Relaxed structures from a DFT study of one Pb atom on free-standing graphene with a six-atom hole (one ring) whose 6 rim atoms each carry one F

They can include metastable forms and reference structures, such as a clean host or a free molecule. Learned potentials proposed many of the starting structures, and made any amorphous part.

A slab (C66F6Pb), relaxed in r2SCAN+rVV10:
73
Lattice="14.7285 0 0 -7.3642 12.7552 0 0 0 14" pbc="T T F"
F 1.483 0.859 5.275
F 13.253 0.799 5.45
F 7.315 10.969 5.525
C 2.546 1.466 5.803
C 12.196 1.452 5.934
C 0.008 5.672 5.931
C 0.008 7.089 5.891
C -1.218 7.792 5.897
C 1.234 7.796 5.905
C -1.216 9.207 5.883
C 1.23 9.207 5.901
C -2.443 9.916 5.95
C 0.006 9.918 5.864
C -2.436 11.329 5.938
C 0.004 11.34 5.901
C -1.217 12.049 5.938
C 3.701 0.72 6.01
C 2.476 2.841 6.028
C -1.216 4.964 5.972
C 1.237 4.969 5.954
C -2.45 5.67 6.014
C 2.469 5.672 5.995
C -2.447 7.081 5.976
C 2.467 7.087 5.984
C 2.453 9.917 6.003
C 2.444 11.332 6.01
C 1.224 12.053 5.975
C 6.146 0.709 6.068
C 8.586 0.708 6.105
C 11.028 0.717 6.128
C 4.923 1.426 6.101
C 7.364 1.419 6.129
C 4.922 2.839 6.139
C 12.273 2.83 6.109
C 3.698 3.546 6.125
C -1.213 3.552 6.113
C 1.238 3.56 6.075
C 3.69 4.965 6.121
C -3.673 7.791 6.085
C 3.685 7.791 6.121
C -3.663 9.209 6.079
C -3.656 12.039 6.072
C 9.808 1.426 6.172
C 7.367 2.838 6.195
C 9.818 2.841 6.196
C 6.148 3.548 6.194
C 11.045 3.543 6.186
C 8.591 3.553 6.219
C 6.144 4.961 6.244
C 11.053 4.963 6.155
C 4.915 5.667 6.207
C 9.83 5.67 6.224
C 9.835 7.087 6.232
C 3.669 9.209 6.151
C 3.654 12.041 6.195
C 0.017 2.945 6.346
C 8.595 4.962 6.257
C 7.367 5.674 6.285
C 4.911 7.081 6.25
C -4.876 9.915 6.306
C 7.361 7.083 6.351
C 6.134 7.778 6.402
C 8.607 7.802 6.352
C 8.623 9.2 6.397
C 4.87 9.912 6.442
C -4.775 11.311 6.427
C 7.378 9.944 6.457
C 6.119 9.197 6.572
C 4.751 11.288 6.568
F 0.042 1.764 6.973
F -5.766 11.994 7.016
F 5.735 11.942 7.275
Pb 6.988 10.249 8.725

A slab (C66F6Pb), relaxed in r2SCAN+rVV10:
73
Lattice="14.7285 0 0 -7.3642 12.7552 0 0 0 14" pbc="T T F"
F 13.228 0.842 5.214
F 1.502 0.867 5.17
F 7.366 11.026 5.164
C 2.546 1.469 5.741
C 7.37 9.819 5.732
C 12.188 1.461 5.777
C 0.003 5.673 5.829
C -2.453 7.084 5.843
C 0.003 7.09 5.791
C 2.462 7.084 5.841
C -1.222 7.795 5.793
C 1.229 7.794 5.793
C -1.218 9.209 5.804
C 1.225 9.207 5.815
C -2.447 9.919 5.839
C 0.004 9.919 5.815
C -1.222 4.967 5.865
C 1.229 4.969 5.862
C -2.455 5.67 5.896
C 2.464 5.672 5.892
C -3.678 7.788 5.896
C 3.688 7.789 5.888
C -3.67 9.209 5.866
C 3.68 9.208 5.872
C 2.455 9.911 5.881
C -2.446 11.332 5.873
C 0 11.342 5.875
C -1.221 12.051 5.913
C 3.696 0.717 5.971
C 11.04 0.717 6.03
C 2.471 2.841 5.966
C 12.265 2.838 5.98
C -1.222 3.556 5.99
C 1.23 3.558 5.985
C 3.686 4.966 6.034
C 11.051 4.965 6.041
C 4.91 7.083 6.027
C 9.829 7.083 6.035
C 6.146 9.196 5.957
C 8.596 9.197 5.957
C -4.892 9.914 5.982
C 4.905 9.913 5.998
C 2.446 11.328 5.965
C -3.668 12.038 5.988
C 1.219 12.052 5.962
C 6.143 0.707 6.057
C 8.587 0.709 6.078
C 4.918 1.424 6.085
C 7.365 1.416 6.11
C 9.815 1.425 6.112
C 4.917 2.838 6.11
C 9.818 2.837 6.12
C 3.694 3.547 6.075
C 6.144 3.547 6.146
C 8.59 3.546 6.15
C 11.043 3.545 6.085
C 6.143 4.96 6.14
C 8.594 4.959 6.143
C 4.911 5.671 6.082
C 7.369 5.663 6.136
C 9.826 5.67 6.088
C 7.37 7.08 6.095
C 6.144 7.784 6.063
C 8.595 7.786 6.066
C 3.674 12.036 6.105
C 7.367 2.838 6.154
C 0.006 2.939 6.224
C -4.817 11.285 6.219
C 4.833 11.269 6.297
F 0.01 1.744 6.816
F -5.856 11.883 6.803
F 5.888 11.86 6.853
Pb 2.751 11.439 8.836

A slab (C66F6Pb), relaxed in r2SCAN+rVV10:
73
Lattice="14.7285 0 0 -7.3642 12.7552 0 0 0 14" pbc="T T F"
F 1.526 0.85 5.162
F 7.39 11.007 5.163
F 13.253 0.851 5.283
C 2.576 1.45 5.727
C 7.395 9.799 5.728
C 0.034 5.654 5.847
C 0.033 7.072 5.795
C 2.491 7.064 5.831
C -1.192 7.775 5.799
C 1.259 7.775 5.783
C -1.19 9.189 5.797
C 1.256 9.189 5.795
C -2.418 9.898 5.834
C 0.033 9.899 5.799
C 2.483 9.897 5.847
C 12.236 1.438 5.912
C -1.19 4.95 5.915
C 1.262 4.951 5.867
C -2.425 5.652 5.941
C 2.495 5.652 5.883
C -2.424 7.063 5.865
C -3.649 7.77 5.906
C 3.716 7.767 5.883
C -3.641 9.189 5.866
C 3.706 9.186 5.867
C -2.415 11.312 5.864
C 0.034 11.321 5.863
C 2.481 11.309 5.914
C -1.19 12.029 5.904
C 1.256 12.028 5.939
C 3.725 0.697 5.955
C 6.174 0.685 6.042
C 2.505 2.822 5.952
C 1.267 3.542 5.989
C 3.717 4.946 6.021
C 4.939 7.062 6.022
C 9.857 7.065 6.044
C 6.172 9.174 5.954
C 8.622 9.179 5.956
C -4.864 9.895 5.978
C 4.929 9.886 5.99
C -3.638 12.019 5.977
C 8.619 0.685 6.08
C 11.068 0.687 6.12
C 4.948 1.403 6.067
C 7.395 1.395 6.104
C 4.949 2.817 6.093
C 7.397 2.816 6.149
C 12.303 2.824 6.122
C -1.183 3.543 6.073
C 3.726 3.527 6.058
C 6.176 3.526 6.134
C 6.173 4.939 6.131
C 11.08 4.947 6.082
C 4.942 5.65 6.072
C 7.398 5.643 6.135
C 9.853 5.652 6.106
C 7.398 7.06 6.094
C 6.172 7.763 6.06
C 8.622 7.767 6.068
C 3.703 12.007 6.071
C 9.839 1.402 6.153
C 9.846 2.818 6.154
C 8.62 3.526 6.155
C 11.069 3.532 6.155
C 8.623 4.94 6.15
C -4.787 11.267 6.21
C 0.05 2.926 6.259
C 4.854 11.248 6.259
F 0.077 1.727 6.849
F 5.905 11.824 6.85
F -5.826 11.867 6.793
Pb 12.15 1.506 8.838

A slab (C66F6Pb), relaxed in r2SCAN+rVV10:
73
Lattice="14.7285 0 0 -7.3642 12.7552 0 0 0 14" pbc="T T F"
F 5.498 11.605 5.389
F 13.188 1.25 5.912
F 1.51 0.814 6.638
C 4.885 11.336 6.6
F 7.471 11.115 6.719
C 3.627 12.054 6.793
C 11.015 0.709 6.903
C 4.911 9.905 6.897
C 12.298 1.415 6.976
C 3.696 9.213 7.045
C 6.144 9.193 7.028
C 7.401 9.821 7.047
C 2.449 9.918 7.013
C 2.426 11.331 6.959
C 9.807 1.421 7.123
C 1.23 9.211 7.112
C 1.21 12.046 7.092
C 8.582 0.706 7.166
C 2.547 1.453 7.183
C 0.007 7.092 7.23
C 2.463 7.086 7.214
C -1.222 7.796 7.242
C 1.231 7.794 7.177
C 3.693 7.793 7.19
C 6.144 7.784 7.235
C -1.22 9.207 7.232
C 0.001 9.917 7.16
C -0.007 11.334 7.17
C 7.366 1.414 7.315
C 9.817 2.826 7.276
C 12.27 2.831 7.33
C -1.225 4.972 7.324
C 1.23 4.971 7.283
C -2.455 5.671 7.326
C 0.005 5.674 7.28
C 2.463 5.673 7.283
C -2.453 7.089 7.29
C 4.913 7.083 7.267
C -3.676 7.79 7.329
C -3.67 9.209 7.339
C -2.446 9.914 7.303
C -2.446 11.328 7.325
C -1.224 12.045 7.276
C 3.703 0.708 7.418
C 6.146 0.702 7.371
C 2.47 2.829 7.371
C 4.92 2.834 7.442
C 7.37 2.83 7.371
C 3.696 3.542 7.444
C 6.147 3.542 7.417
C 8.598 3.535 7.362
C 11.059 3.532 7.352
C -1.236 3.557 7.429
C 1.228 3.552 7.393
C 3.69 4.961 7.386
C 6.143 4.954 7.404
C 8.595 4.953 7.413
C 11.055 4.957 7.39
C 4.914 5.665 7.37
C 7.372 5.658 7.402
C 9.827 5.662 7.411
C 7.369 7.078 7.355
C 9.825 7.075 7.406
C 8.595 7.776 7.402
C 8.593 9.195 7.364
C 4.925 1.419 7.453
C -4.893 9.916 7.483
C -3.661 12.034 7.481
C 0.007 2.948 7.619
C -4.802 11.276 7.751
F 0.019 1.717 8.182
F -5.813 11.887 8.396
Pb 5.561 12.518 8.611

A slab (C66F6Pb), relaxed in r2SCAN+rVV10:
73
Lattice="14.7285 0 0 -7.3642 12.7552 0 0 0 14" pbc="T T F"
F 5.586 11.972 5.155
C 4.699 11.298 5.915
F 7.517 11.09 5.997
C 6.124 9.193 6.243
C 4.86 9.915 6.153
C 7.39 9.793 6.301
C 3.597 12.051 6.345
F 0.469 0.848 6.495
C 6.11 7.782 6.477
C 3.651 9.21 6.451
C 2.42 9.914 6.542
C 11.006 0.735 6.563
C 9.768 1.419 6.63
C 4.878 7.076 6.596
C 7.333 7.071 6.587
C 3.656 7.789 6.602
C 8.57 7.759 6.647
C 8.581 9.168 6.649
C 2.399 11.33 6.551
C 8.537 0.705 6.67
C 9.783 2.829 6.716
C 8.549 3.536 6.719
C 8.555 4.947 6.704
C 9.795 5.649 6.7
C 7.329 5.652 6.672
C -2.474 7.068 6.689
C 9.803 7.058 6.684
C -3.699 7.769 6.671
C -1.246 7.785 6.713
C 1.201 7.79 6.725
C -1.247 9.201 6.742
C 1.197 9.203 6.66
C -0.028 9.911 6.727
C 1.176 12.044 6.68
C 7.315 1.409 6.773
C 7.321 2.83 6.766
C 6.097 3.536 6.842
C 11.017 3.527 6.81
C 6.103 4.949 6.751
C 11.021 4.946 6.754
C -2.481 5.655 6.753
C 4.875 5.665 6.761
C -0.021 7.08 6.773
C 2.433 7.083 6.75
C -3.687 9.187 6.756
C -2.476 9.911 6.828
C -0.041 11.333 6.763
C 6.096 0.701 6.914
C 12.206 1.401 6.88
C -1.252 4.962 6.929
C -0.022 5.667 6.936
C 2.433 5.675 6.943
C -4.906 9.88 6.884
C -1.263 12.04 6.895
C 12.224 2.8 7.021
C 3.656 4.966 6.959
C -2.486 11.324 6.995
C 4.879 1.414 7.122
C 4.875 2.833 7.051
C 1.204 4.974 7.124
C -1.279 3.581 7.24
C 3.659 3.556 7.185
C -3.693 12.009 7.341
C -4.827 11.187 7.369
C 3.696 0.713 7.498
C 2.474 2.887 7.62
C 1.2 3.614 7.573
C -0.087 3.092 7.775
Pb 6.395 12.729 7.768
C 2.642 1.527 7.952
F -5.931 11.607 7.984
F -0.265 2.085 8.684
F 1.808 0.993 8.845

A slab (C66F6Pb), relaxed in r2SCAN+rVV10:
73
Lattice="14.7285 0 0 -7.3642 12.7552 0 0 0 14" pbc="T T F"
F 12.189 1.006 4.506
Pb 13.819 1.222 5.769
F 5.798 11.71 6.493
C 4.772 11.225 7.245
C 11.059 0.745 7.542
C 12.254 1.484 7.46
C 3.662 12.044 7.472
F 1.551 0.724 7.607
C 4.901 9.9 7.662
C 2.466 11.337 7.781
C 9.839 1.42 7.857
C 12.249 2.831 7.854
C 3.682 9.203 7.869
C 6.15 9.202 7.88
C 2.463 9.919 7.858
C 1.247 12.05 7.94
C 8.615 0.71 7.98
C 9.827 2.835 7.984
C -1.241 3.564 8.011
C 11.041 3.552 7.991
C -1.223 4.977 7.966
C 1.231 4.953 8.044
C -2.457 5.684 7.996
C 0.009 5.67 8.003
C -2.451 7.097 8.042
C 0.011 7.09 8.002
C 2.465 7.077 8.014
C 4.916 7.077 8.035
C -1.214 7.798 8.028
C 1.237 7.793 7.988
C 3.69 7.785 7.993
C 6.146 7.788 8.021
C 1.237 9.208 7.955
C 0.017 9.917 8.014
C 0.027 11.339 8.039
C 2.577 1.428 8.111
C 7.397 1.416 8.143
C 8.602 3.546 8.107
C 11.049 4.972 8.059
C 2.465 5.661 8.066
C 4.918 5.665 8.139
C 9.827 5.679 8.136
C 7.373 7.092 8.145
C -3.675 7.804 8.14
C -1.207 9.209 8.073
C 7.363 9.853 8.111
F 7.347 11.183 8.117
C 6.18 0.707 8.243
C 2.471 2.816 8.212
C 7.384 2.838 8.164
C 1.222 3.535 8.167
C 6.159 3.547 8.214
C 3.692 4.956 8.17
C 6.152 4.96 8.175
C 8.6 4.962 8.154
C 7.376 5.669 8.166
C 9.829 7.093 8.185
C 8.597 7.801 8.224
C -3.665 9.222 8.235
C -2.431 9.917 8.186
C -2.412 11.328 8.232
C -1.19 12.047 8.159
C 4.956 1.423 8.338
C 4.933 2.836 8.277
C -0.032 2.928 8.309
C 3.699 3.536 8.26
C 8.591 9.218 8.325
C 3.74 0.708 8.359
C -3.618 12.03 8.439
C -4.883 9.927 8.465
C -4.749 11.285 8.773
F -0.106 1.715 8.87
F -5.684 11.907 9.494

A slab (C66F6Pb), relaxed in r2SCAN+rVV10:
73
Lattice="14.7285 0 0 -7.3642 12.7552 0 0 0 14" pbc="T T F"
F 4.849 12.025 5.396
Pb 13.609 0.689 5.994
F 1.612 0.9 6.944
F 7.394 10.972 6.946
C 2.594 1.504 7.637
C 7.374 9.814 7.641
C 12.226 1.456 7.7
C 0.009 5.695 7.84
C 0.01 7.114 7.842
C -1.215 7.819 7.845
C 3.719 0.744 7.927
C 12.254 2.841 7.919
C 2.486 2.867 7.891
C -1.228 3.572 7.913
C 1.238 3.577 7.896
C -1.219 4.988 7.858
C 1.237 4.993 7.851
C -2.451 5.694 7.923
C 2.47 5.697 7.925
C -2.447 7.107 7.886
C 2.466 7.11 7.906
C -3.671 7.813 7.929
C 1.235 7.82 7.861
C -3.663 9.233 7.874
C -1.211 9.232 7.861
C 1.232 9.233 7.888
C 3.681 9.235 7.93
C 6.147 9.224 7.926
C 8.6 9.216 7.911
C -4.889 9.939 7.929
C -2.439 9.942 7.869
C 0.01 9.942 7.884
C 2.459 9.943 7.928
C -2.435 11.356 7.892
C 0.01 11.364 7.945
C -3.658 12.065 7.943
C 11.049 0.754 7.983
C 3.69 7.816 7.963
C 4.905 9.944 7.98
C 2.456 11.358 7.97
C -1.211 12.073 7.968
C 1.231 12.073 8.009
C 3.673 12.071 8.032
C 6.154 0.729 8.11
C 8.596 0.73 8.136
C 4.931 1.449 8.106
C 9.823 1.446 8.143
C 0.009 2.944 8.069
C 4.925 2.863 8.145
C 3.702 3.572 8.079
C 11.048 3.567 8.098
C 3.692 4.992 8.072
C 11.056 4.988 8.073
C 4.916 5.698 8.149
C 9.833 5.696 8.142
C 4.914 7.112 8.094
C 7.374 7.109 8.142
C 9.835 7.109 8.074
C 6.149 7.816 8.1
C 8.6 7.811 8.087
C -4.821 11.318 8.116
C 7.374 1.438 8.181
C 7.374 2.862 8.229
C 9.824 2.861 8.166
C 6.152 3.572 8.214
C 8.597 3.572 8.22
C 6.148 4.987 8.213
C 8.6 4.986 8.212
C 7.374 5.691 8.208
C 4.835 11.317 8.167
F 0.031 1.681 8.533
F -5.899 11.94 8.604
F 5.961 11.945 8.557

A slab (C66F6Pb), relaxed in r2SCAN+rVV10:
73
Lattice="14.7285 0 0 -7.3642 12.7552 0 0 0 14" pbc="T T F"
Pb 0.435 3.109 5.143
F 13.186 0.848 7.131
F 1.532 0.817 7.163
F 7.367 11.009 7.206
C 12.162 1.46 7.731
C 2.553 1.447 7.754
C 1.219 4.967 7.833
C -0.008 7.085 7.85
C 1.218 7.79 7.842
C 7.36 9.811 7.793
C 2.471 2.825 7.922
C 12.245 2.835 7.948
C 1.225 3.542 7.873
C -1.246 3.553 7.921
C -1.241 4.967 7.883
C -0.009 5.67 7.855
C 2.452 5.666 7.903
C -2.467 7.081 7.923
C 2.45 7.08 7.881
C -1.234 7.79 7.869
C 3.675 7.785 7.944
C -1.23 9.202 7.882
C 1.215 9.203 7.859
C 3.667 9.205 7.918
C -2.457 9.911 7.929
C -0.007 9.912 7.873
C 2.443 9.912 7.893
C -0.006 11.333 7.933
C 2.44 11.326 7.926
C 3.695 0.705 8.031
C 11.022 0.711 7.998
C -2.47 5.667 7.953
C -3.691 7.785 7.984
C -3.681 9.204 7.957
C 6.131 9.193 8.016
C 8.582 9.192 8.039
C 4.89 9.911 8.03
C -2.453 11.324 7.963
C -1.228 12.042 7.993
C 1.215 12.043 7.973
C 3.661 12.032 8.026
C 6.137 0.698 8.13
C 8.579 0.699 8.117
C 4.912 1.415 8.147
C 9.803 1.418 8.133
C -0.01 2.911 8.092
C 3.685 3.537 8.083
C 11.027 3.541 8.107
C 3.674 4.958 8.05
C 11.036 4.96 8.091
C 4.897 5.663 8.13
C 4.896 7.078 8.087
C 9.814 7.078 8.122
C 6.129 7.781 8.133
C -4.905 9.91 8.067
C -3.674 12.029 8.072
C 7.358 1.408 8.177
C 4.907 2.83 8.159
C 7.356 2.83 8.226
C 9.805 2.832 8.165
C 6.133 3.54 8.211
C 8.577 3.541 8.218
C 6.129 4.953 8.204
C 8.58 4.954 8.219
C 7.354 5.658 8.213
C 9.812 5.665 8.163
C 7.355 7.076 8.175
C 8.581 7.781 8.154
C -4.828 11.281 8.295
C 4.813 11.285 8.251
F -0.006 1.731 8.711
F 5.857 11.897 8.813
F -5.874 11.889 8.857

A slab (C66F6Pb), relaxed in r2SCAN+rVV10:
73
Lattice="14.7285 0 0 -7.3642 12.7552 0 0 0 14" pbc="T T F"
F 7.085 12 5.086
F 1.551 0.988 5.726
F 13.161 0.74 6.416
C 2.613 1.507 6.387
C 3.726 0.702 6.612
C -3.657 12.008 6.639
C 2.51 2.848 6.718
C -4.819 11.258 6.716
C 1.262 3.558 6.779
C 1.252 4.965 6.767
C 0.016 5.651 6.805
C 0.016 7.068 6.827
C -1.21 7.768 6.841
C -1.207 9.182 6.832
C -2.437 9.89 6.807
C -2.43 11.307 6.756
C 4.929 1.401 6.889
C 3.721 3.537 6.932
C -1.209 4.937 6.859
C -2.441 5.636 6.945
C 2.485 5.663 6.863
C -2.438 7.049 6.902
C 2.478 7.072 6.919
C 1.241 7.774 6.871
C -3.652 9.166 6.879
C 1.235 9.184 6.925
C -4.866 9.884 6.901
C 0.013 9.892 6.874
C 0.008 11.313 6.928
C -1.211 12.023 6.874
C 6.148 0.681 6.978
C 12.161 1.421 6.984
C 4.933 2.815 6.989
C 0.051 2.93 7.042
C -1.205 3.523 6.958
C 3.705 4.953 6.991
C -3.66 7.75 6.962
Pb 7.865 11.885 6.999
C 7.362 1.389 7.135
C 12.278 2.803 7.076
C 6.155 3.521 7.131
C 11.066 4.931 7.107
C 4.924 5.648 7.125
C 9.845 7.043 7.086
C 3.698 7.77 7.071
C 8.599 9.155 7.12
C 2.457 9.89 7.06
C 2.438 11.301 7.113
C 1.22 12.022 7.06
C 8.579 0.678 7.189
C 7.372 2.811 7.186
C 9.824 2.811 7.246
C 8.596 3.519 7.229
C 11.055 3.514 7.188
C 6.153 4.933 7.182
C 8.604 4.931 7.215
C 7.378 5.635 7.222
C 9.84 5.634 7.151
C 4.92 7.058 7.176
C 7.38 7.054 7.238
C 8.614 7.746 7.159
C 3.684 9.186 7.153
C 11.014 0.685 7.255
C 9.801 1.398 7.28
C 6.149 7.757 7.285
C 7.385 9.803 7.296
C 3.641 12.005 7.316
C 6.156 9.171 7.387
C 4.893 9.881 7.417
F 0.137 1.718 7.595
C 4.755 11.247 7.638
F 5.74 11.91 8.29
F -6.556 12.611 8.914

A slab (C66F6Pb), relaxed in r2SCAN+rVV10:
73
Lattice="14.7285 0 0 -7.3642 12.7552 0 0 0 14" pbc="T T F"
F 5.603 11.8 4.682
C 4.734 11.24 5.525
C 4.876 9.884 5.863
C 3.644 12.015 5.942
C 6.133 9.173 5.986
F 7.363 11.153 6.046
C 11.032 0.695 6.12
C 3.667 9.187 6.145
C 7.365 9.81 6.135
C 6.13 7.763 6.176
C 2.441 9.894 6.205
C 2.438 11.309 6.191
C 8.578 0.686 6.324
F 13.359 0.755 6.304
C 9.807 1.398 6.271
C 12.204 1.426 6.327
C 4.901 7.059 6.27
C 7.356 7.062 6.294
C 3.676 7.77 6.274
C 1.215 9.186 6.306
C 1.215 12.025 6.318
F 1.361 0.821 6.386
C 7.358 1.393 6.434
C 7.358 2.815 6.438
C 9.812 2.809 6.377
C 8.581 3.521 6.405
C 6.134 4.937 6.421
C 8.582 4.935 6.403
C 11.038 4.938 6.436
C -2.464 5.646 6.412
C 7.357 5.642 6.37
C 9.813 5.644 6.402
C 4.904 5.651 6.415
C -2.462 7.06 6.369
C -0.006 7.069 6.4
C 2.451 7.065 6.368
C 9.815 7.058 6.385
C -3.688 7.768 6.369
C -1.232 7.773 6.374
C 1.218 7.773 6.355
C 8.583 7.765 6.354
C -3.684 9.188 6.427
C -1.231 9.187 6.385
C 8.584 9.182 6.398
C -2.459 9.895 6.442
C -0.007 9.895 6.356
C -0.008 11.317 6.377
C 6.137 0.684 6.524
C 6.135 3.524 6.485
C 11.035 3.517 6.455
C -1.232 4.944 6.506
C 3.683 4.95 6.54
C -0.007 5.653 6.492
C 2.454 5.653 6.478
C -2.461 11.31 6.507
C -1.232 12.024 6.461
C 4.912 1.398 6.636
C 4.909 2.816 6.598
C 12.258 2.804 6.557
C 1.22 4.951 6.561
C -4.899 9.907 6.589
C 3.691 0.682 6.704
C 2.531 1.451 6.656
C -1.24 3.542 6.73
C 3.692 3.535 6.667
C -3.688 11.992 6.716
C 2.464 2.831 6.768
C 1.219 3.555 6.816
C -4.872 11.266 6.932
C -0.02 2.984 7.118
F -0.059 1.906 7.924
Pb -6.47 11.989 8.471
F 2.279 0.527 9.318

A slab (C66F6Pb), relaxed in r2SCAN+rVV10:
73
Lattice="14.7285 0 0 -7.3642 12.7552 0 0 0 14" pbc="T T F"
F 7.064 9.997 4.543
Pb 7.992 11.351 5.811
F 5.665 11.889 6.442
C 4.738 11.266 7.22
C 4.896 9.903 7.482
C 7.41 9.877 7.507
F 1.416 0.972 7.626
C 6.175 9.207 7.572
C 3.656 12.049 7.625
C 11.042 0.728 7.822
C 3.685 9.223 7.798
C 6.148 7.814 7.888
C 8.574 9.2 7.907
C 2.456 9.931 7.868
C 2.445 11.345 7.858
C 8.587 0.722 8.02
F 13.364 0.784 8.018
C 9.817 1.432 7.979
C 12.215 1.456 8.033
C 4.921 7.108 8.008
C 7.367 7.097 8.014
C -3.672 7.791 8.026
C -1.219 7.809 8.048
C 1.232 7.814 8.034
C 3.693 7.813 7.967
C 8.594 7.791 8.027
C -3.668 9.213 8.017
C -1.219 9.223 8.038
C 1.228 9.225 7.976
C 0.003 9.933 8.016
C -0.002 11.354 8.037
C 1.223 12.061 7.991
C 7.366 1.429 8.143
C 2.529 1.517 8.139
C 9.827 2.842 8.103
C 8.596 3.556 8.148
C -2.445 5.675 8.12
C 7.371 5.68 8.123
C 9.83 5.675 8.131
C -2.446 7.089 8.052
C 0.007 7.109 8.084
C 2.468 7.111 8.061
C 9.829 7.087 8.08
C -4.901 9.905 8.071
C -2.45 9.931 8.053
C -2.458 11.348 8.097
C -1.228 12.063 8.103
C 6.14 0.722 8.199
C 7.372 2.851 8.175
C 11.052 3.548 8.174
C 6.151 3.564 8.231
C -1.212 4.973 8.206
C 1.238 5.003 8.232
C 6.149 4.978 8.184
C 8.597 4.97 8.15
C 11.056 4.969 8.157
C 0.008 5.694 8.178
C 2.473 5.703 8.176
C 4.923 5.7 8.169
C -3.69 12.049 8.224
C 3.678 0.734 8.256
C 4.914 1.439 8.296
C 12.276 2.834 8.259
C 4.923 2.857 8.304
C 3.701 5.001 8.265
C 2.481 2.886 8.375
C -1.213 3.564 8.414
C 1.241 3.607 8.433
C 3.71 3.583 8.362
C -4.844 11.268 8.37
C 0.024 2.998 8.74
F -5.931 11.817 8.928
F 0.075 1.873 9.457

A slab (C66F6Pb), relaxed in r2SCAN+rVV10:
73
Lattice="14.7285 0 0 -7.3642 12.7552 0 0 0 14" pbc="T T F"
Pb 4.898 10.837 5.143
F 13.235 0.921 7.131
F 1.525 0.881 7.205
F 7.434 11.032 7.163
C 12.192 1.503 7.729
C 2.559 1.487 7.79
C 1.238 7.816 7.836
C 1.236 9.23 7.845
C 3.683 9.227 7.83
C 7.399 9.832 7.753
C 11.043 0.744 7.946
C -1.213 4.99 7.92
C 1.238 4.988 7.912
C 0.013 5.694 7.886
C 2.472 5.691 7.937
C -2.443 7.105 7.926
C 0.013 7.112 7.852
C 2.469 7.104 7.874
C -1.212 7.816 7.866
C 3.695 7.809 7.899
C -1.208 9.23 7.876
C 6.165 9.214 7.921
C -2.436 9.939 7.924
C 0.012 9.94 7.864
C 2.461 9.938 7.852
C 4.92 9.934 7.872
C 0.01 11.362 7.919
C 2.454 11.357 7.881
C 3.676 12.068 7.92
C 3.706 0.738 8.036
C 2.48 2.86 8.011
C 12.271 2.865 7.994
C -1.214 3.579 8.02
C 1.237 3.576 8.025
C -2.447 5.692 7.966
C 4.919 7.105 8.046
C -3.667 7.809 7.987
C -3.657 9.229 7.959
C 8.612 9.214 8.029
C -2.436 11.352 7.953
C -1.211 12.07 7.981
C 1.232 12.072 7.95
C 6.153 0.727 8.118
C 8.598 0.729 8.088
C 4.928 1.444 8.15
C 9.823 1.446 8.104
C 3.701 3.567 8.127
C 11.049 3.567 8.128
C 3.694 4.987 8.081
C 11.059 4.987 8.11
C 4.92 5.694 8.125
C 9.84 7.103 8.124
C 6.155 7.806 8.08
C 8.606 7.805 8.144
C -4.878 9.933 8.069
C 4.85 11.319 8.092
C -3.659 12.058 8.065
C 7.375 1.436 8.159
C 4.925 2.859 8.17
C 7.375 2.858 8.214
C 9.826 2.859 8.16
C 0.009 2.955 8.247
C 6.153 3.568 8.208
C 8.598 3.567 8.213
C 6.151 4.982 8.199
C 8.603 4.98 8.22
C 7.377 5.684 8.206
C 9.835 5.69 8.171
C 7.378 7.102 8.155
C -4.808 11.307 8.293
F 5.873 11.905 8.713
F 0.002 1.747 8.811
F -5.857 11.909 8.857
